Simulation summary

With DFT (PBE), we obtain for tetragonal HfSnSiGeO8 in I-4 (remark: doubtful: it includes the strain energy of another functional's geometry) an enthalpy of mixing ΔH_mix from the I-4 end members HfSnGe2O8 and HfSnSi2O8 of 12.39 meV/atom.